| crystal | case | functional | remark | In 3d core-level binding energy shift relative to the In average in the defect-free film [eV] |
|---|---|---|---|---|
| amorphous InGaZnO4 | In atom (neighbours O at 2.06, 2.08, 2.10, 2.10 and 2.20 Å; nearest metal Ga at 3.15 Å), defect-free, quenched sample 5 | HSE06 ΔSCF on r2SCAN geometries | not checked against measurements; a learned potential made the glass | -0.13 |